| Formula | Space group | System | lab value | Theory | IP [eV] |
|---|---|---|---|---|---|
| zinc-blende OZn | - | (110) surface plane, 6.5 Å thick film | OZn (P63mc): ionisation energy = 7.82 eV (photoemission threshold) | DFT-PBE | 6.00 |
| HfTiO4 | P21212 | (010) surface, 10.1 Å film | - | vdW-DF-cx | 6.62 |